Computed values

crystal; symmetry; case; functional; computed energy band gap [eV]
BaCa; Pmmn; on the lattice of BaSr; HSE06; 0.00